First-principles data

transition-state theory on rev-vdW-DF2//r2SCAN+rVV10 predicts that the reaction O-H* + Hf(NMe2)4 → O-Hf(NMe2)3* + HNMe2 (Hf(NMe2)4 = tetrakis(dimethylamido)hafnium) at a full inhibitor layer of (dimethylamino)trimethylsilane (bound by SiMe3(NMe2) + H* → SiC3H9* + C2H7N; 2.8 per nm²) on hydroxylated wurtzite ZnO(0001), with 5.6 bridging OH per nm² (1.44 nm² cell, gas at 10 Pa) (remark: not checked against measurements; the polar slab has an unscreened field; with estimated vibrations) has a log10 of the net rate per site in s⁻¹ at 150 °C, ignoring competing reactions of -41.8, a log10 of the net rate per site in s⁻¹ at 250 °C, ignoring competing reactions of -35.2 and a log10 of the net rate per site in s⁻¹ at 350 °C, ignoring competing reactions of -30.8. transition-state theory on optB88-vdW//r2SCAN+rVV10 gives the reaction O-[C10H23Si]* + MoCl5 → O-MoCl4* + [C10H23Si]Cl at a full inhibitor layer of (dimethylamino)dimethyl(octyl)silane (bound by SiMe2(nOct)(NMe2) + H* → SiC10H23* + C2H7N; 2.8 per nm²), less one molecule per cell, on a-SiO2 with a surface OH coverage of 4.1 per nm² (1.45 nm² cell, gas at 10 Pa) (remark: not checked against measurements; one patch of a glass that a learned potential made; the reference layer relaxed to a lower form; the slab has a lower form; with estimated vibrations) a log10 of the net rate per site in s⁻¹ at 250 °C, ignoring competing reactions of -21.3, a log10 of the net rate per site in s⁻¹ at 400 °C, ignoring competing reactions of -17.1 and a log10 of the net rate per site in s⁻¹ at 550 °C, ignoring competing reactions of -14.3. transition-state theory on optB88-vdW//r2SCAN+rVV10 gives the reaction Mo(PhEt)2 → Mo(PhEt)* + PhEt (Mo(PhEt)2 = bis(ethylbenzene)molybdenum) on bare a-Al2O3 (1.11 nm² cell, gas at 10 Pa) (remark: r2SCAN+rVV10 missed its lab check on sticking probabilities; a lower path may exist; crowded by its periodic images; from a constrained structure, not a true saddle; includes a rearrangement of the surface; one patch of a glass that a learned potential made; with estimated vibrations) a log10 of the net rate per site in s⁻¹ at 150 °C, ignoring competing reactions of -4.5, a log10 of the net rate per site in s⁻¹ at 250 °C, ignoring competing reactions of -1.5, a log10 of the net rate per site in s⁻¹ at 350 °C, ignoring competing reactions of 0.2 and a log10 of the net rate per site in s⁻¹ at 450 °C, ignoring competing reactions of -0.1. transition-state theory on optB88-vdW//r2SCAN+rVV10 predicts that the reaction [C4H9S]* + Si(OH)(OtBu)3 → OH* + [C4H9S]Si(OtBu)3 (Si(OH)(OtBu)3 = tris(tert-butoxy)(hydroxy)silane) at a full inhibitor layer of butanethiol (bound by BuSH → C4H9S* + ½ H2; 6.1 per nm²) on bare W(110) (1.48 nm² cell, gas at 10 Pa) (remark: not checked against measurements; a surface atom is drawn up, over an unknown barrier; an inhibitor lifts off the surface, over an unknown barrier; from a constrained structure, not a true saddle; the final products' energy is unknown; with estimated vibrations) has a log10 of the net rate per site in s⁻¹ at 150 °C, ignoring competing reactions of -134.3, a log10 of the net rate per site in s⁻¹ at 250 °C, ignoring competing reactions of -109.5 and a log10 of the net rate per site in s⁻¹ at 350 °C, ignoring competing reactions of -92.6. transition-state theory on rev-vdW-DF2//r2SCAN+rVV10 predicts that the reaction [C6H17N2Si]* + HfCp2Me2 → Me* + [C6H17N2Si]Hf(C5H5)2Me* (HfCp2Me2 = bis(cyclopentadienyl)dimethylhafnium) at a full inhibitor layer of bis(dimethylamino)dimethylsilane (bound by SiMe2(NMe2)2 → SiC6H17N2* + ½ H2; 1.9 per nm²) on clean Ru(0001) (1.57 nm² cell, gas at 10 Pa) (remark: not checked against measurements; an unconfirmed saddle; with estimated vibrations) has a log10 of the net rate per site in s⁻¹ at 150 °C, ignoring competing reactions of -23.1, a log10 of the net rate per site in s⁻¹ at 250 °C, ignoring competing reactions of -19.3 and a log10 of the net rate per site in s⁻¹ at 350 °C, ignoring competing reactions of -16.9. transition-state theory on rev-vdW-DF2//r2SCAN+rVV10 gives the reaction [C4H9S]* + SiH(NMe2)3 → NMe2* + [C4H9S]SiH(NMe2)2 (SiH(NMe2)3 = tris(dimethylamino)silane) at a full inhibitor layer of butanethiol (bound by BuSH → C4H9S* + ½ H2; 6.1 per nm²) on bare Cu(111) (1.48 nm² cell, gas at 10 Pa) (remark: not checked against measurements; a surface atom is drawn up, over an unknown barrier; an inhibitor lifts off the surface, over an unknown barrier; from a constrained structure, not a true saddle; the final products' energy is unknown; with estimated vibrations) a log10 of the net rate per site in s⁻¹ at 150 °C, ignoring competing reactions of -56.0, a log10 of the net rate per site in s⁻¹ at 250 °C, ignoring competing reactions of -45.7 and a log10 of the net rate per site in s⁻¹ at 350 °C, ignoring competing reactions of -38.7. transition-state theory on HSE06-D3(BJ)//r2SCAN+rVV10 predicts that the reaction OH* + BuSH → SBu* + H2O (BuSH = butanethiol) on hydroxylated monoclinic HfO2(-111), with 2.3 terminal OH and 2.3 bridging OH per nm² (1.31 nm² cell, gas at 10 Pa) (remark: r2SCAN+rVV10 missed its lab check on sticking probabilities; a lower path may exist; with estimated vibrations) has a log10 of the net rate per site in s⁻¹ at 150 °C, ignoring competing reactions of 3.8, a log10 of the net rate per site in s⁻¹ at 250 °C, ignoring competing reactions of 4.2, a log10 of the net rate per site in s⁻¹ at 350 °C, ignoring competing reactions of 4.0 and a log10 of the net rate per site in s⁻¹ at 450 °C, ignoring competing reactions of 3.8. transition-state theory on r2SCAN+rVV10 predicts that the reaction [C4H9S]* + AlHMe2 → Me* + [C4H9S]AlHMe (AlHMe2 = hydridodimethylaluminium) at a full inhibitor layer of butanethiol (bound by BuSH → C4H9S* + ½ H2; 5.6 per nm²), less one molecule per cell, on pristine TiN(100) (1.78 nm² cell, gas at 10 Pa) (remark: not checked against measurements; from a constrained structure, not a true saddle; other bonds change too; the products lie above the transition state; the reference layer relaxed to a lower form; the top may be a constrained point on the way into the layer; with estimated vibrations) has a log10 of the net rate per site in s⁻¹ at 150 °C, ignoring competing reactions of -4.8, a log10 of the net rate per site in s⁻¹ at 250 °C, ignoring competing reactions of -4.1 and a log10 of the net rate per site in s⁻¹ at 350 °C, ignoring competing reactions of -3.8. transition-state theory on rev-vdW-DF2//r2SCAN+rVV10 predicts that the reaction MoO2Cl2 → MoO2Cl* + Cl* at a full inhibitor layer of (dimethylamino)trimethylsilane (bound by SiMe3(NMe2) → SiC4H12N* + CH3*; 1.1 per nm²) on bare WC(0001), ending in W (0.88 nm² cell, gas at 10 Pa) (remark: not checked against measurements; an upper limit; with estimated vibrations) has a log10 of the net rate per site in s⁻¹ at 250 °C, ignoring competing reactions of 4.2, a log10 of the net rate per site in s⁻¹ at 400 °C, ignoring competing reactions of 4.2 and a log10 of the net rate per site in s⁻¹ at 550 °C, ignoring competing reactions of 4.1. transition-state theory on rev-vdW-DF2//r2SCAN+rVV10 gives the reaction Ge-H* + MoCl5 → Ge-Cl* + MoHCl4 on 2×1 reconstruction of the Si0.5Ge0.5 (100) surface terminated with one hydrogen per dimerized atom (1.22 nm² cell, gas at 10 Pa) (remark: this method missed its lab check on sticking probabilities; one random arrangement of the alloy; with estimated vibrations) a log10 of the net rate per site in s⁻¹ at 150 °C, ignoring competing reactions of 1.1, a log10 of the net rate per site in s⁻¹ at 250 °C, ignoring competing reactions of 0.8, a log10 of the net rate per site in s⁻¹ at 350 °C, ignoring competing reactions of 0.6 and a log10 of the net rate per site in s⁻¹ at 450 °C, ignoring competing reactions of 0.5. transition-state theory on HSE06-D3(BJ)//r2SCAN+rVV10 predicts that the reaction O-[C6H11]* + Ru(EtCp)2 → O-Ru(EtCp)* + [C6H11]EtCp (Ru(EtCp)2 = bis(ethylcyclopentadienyl)ruthenium) at a full inhibitor layer of 3-hexyne (bound by hexyne + H* → C6H11*; 2.8 per nm²) on Co native oxide surface model: wurtzite CoO(0001), 5.7 OH/nm², all bridging (1.40 nm² cell, gas at 10 Pa) (remark: not checked against measurements; from a constrained structure, not a true saddle; the final products' energy is unknown; with estimated vibrations) has a log10 of the net rate per site in s⁻¹ at 150 °C, ignoring competing reactions of -76.0, a log10 of the net rate per site in s⁻¹ at 250 °C, ignoring competing reactions of -61.7 and a log10 of the net rate per site in s⁻¹ at 350 °C, ignoring competing reactions of -52.0. transition-state theory on r2SCAN+rVV10 gives the reaction Ru(chd)(CO)3 → C9H7O3Ru* + H* (by C-H scission; Ru(chd)(CO)3 = tricarbonyl(1,3-cyclohexadiene)ruthenium) on non-crystalline RuO2 skin on Ru(0001) carrying 3.8 OH groups per nm² (native oxide of ruthenium, modelled) (1.57 nm² cell, gas at 10 Pa) (remark: this method missed its lab check on sticking probabilities; a by-product's leaving isn't counted; a lower, reacted state exists; one patch of a glass that a learned potential made; the product can fall back, so it assumes a further step that takes 1 s; with estimated vibrations) a log10 of the net rate per site in s⁻¹ at 150 °C, ignoring competing reactions of -3.5, a log10 of the net rate per site in s⁻¹ at 250 °C, ignoring competing reactions of -3.3, a log10 of the net rate per site in s⁻¹ at 350 °C, ignoring competing reactions of -3.8 and a log10 of the net rate per site in s⁻¹ at 450 °C, ignoring competing reactions of -5.4. transition-state theory on rev-vdW-DF2//r2SCAN+rVV10 gives the reaction MoO2(acac)* + H2 → MoHO2* + Hacac on a-Ta2O5/O-MoO2(acac)* with 4.7 OH nm⁻², formed via O-H* + MoO2(acac)2 → O-MoO2(acac)* + Hacac (1.27 nm² cell, gas at 10 Pa) (remark: not checked against measurements; one patch of a glass that a learned potential made; the precursor's own reaction is doubtful; the reference surface relaxed to a lower form; the slab has a lower form) a log10 of the net rate per site in s⁻¹ at 150 °C, ignoring competing reactions of -12.4, a log10 of the net rate per site in s⁻¹ at 250 °C, ignoring competing reactions of -9.5, a log10 of the net rate per site in s⁻¹ at 350 °C, ignoring competing reactions of -7.5 and a log10 of the net rate per site in s⁻¹ at 450 °C, ignoring competing reactions of -6.0. transition-state theory on r2SCAN+rVV10 predicts that the reaction [CHO2]* + Mo(CO)6 → [CHO2]Mo(CO)5* + CO at a full inhibitor layer of HCOOH (bound by HCOOH → CHO2* + ½ H2; 7.2 per nm²), less one molecule per cell, on clean Mo(110) (1.54 nm² cell, gas at 10 Pa) (remark: not checked against measurements; with estimated vibrations) has a log10 of the net rate per site in s⁻¹ at 150 °C, ignoring competing reactions of -10.9, a log10 of the net rate per site in s⁻¹ at 250 °C, ignoring competing reactions of -9.5 and a log10 of the net rate per site in s⁻¹ at 350 °C, ignoring competing reactions of -8.5. transition-state theory on rev-vdW-DF2//r2SCAN+rVV10 predicts that the reaction [C6H5O]* + Ru(EtCp)2 → EtCp* + [C6H5O]Ru(EtCp) (Ru(EtCp)2 = bis(ethylcyclopentadienyl)ruthenium) at a full inhibitor layer of phenol (bound by phenol → C6H5O* + H*; 1.7 per nm²) on amorphous Si3N4 with 4.3×10¹⁴ cm⁻² NH2 and 4.3×10¹⁴ cm⁻² NH (1.16 nm² cell, gas at 10 Pa) (remark: not checked against measurements; from a constrained structure, not a true saddle; its edge-sharing tetrahedra may be unusually reactive; one patch of a glass that a learned potential made; the final products' energy is unknown; the slab has a lower form; with estimated vibrations) has a log10 of the net rate per site in s⁻¹ at 150 °C, ignoring competing reactions of -55.3, a log10 of the net rate per site in s⁻¹ at 250 °C, ignoring competing reactions of -45.0 and a log10 of the net rate per site in s⁻¹ at 350 °C, ignoring competing reactions of -38.0. transition-state theory on r2SCAN+rVV10 gives the reaction MoO2Cl2 → MoO2Cl* + Cl* on Ge(100)-(2×1), with one H on each dimer atom (1.28 nm² cell, gas at 10 Pa) (remark: this method missed its lab check on sticking probabilities; a lower path may exist; the product can fall back, so it assumes a further step that takes 1 s; with estimated vibrations) a log10 of the net rate per site in s⁻¹ at 150 °C, ignoring competing reactions of -16.3, a log10 of the net rate per site in s⁻¹ at 250 °C, ignoring competing reactions of -14.7, a log10 of the net rate per site in s⁻¹ at 350 °C, ignoring competing reactions of -14.5 and a log10 of the net rate per site in s⁻¹ at 450 °C, ignoring competing reactions of -14.3.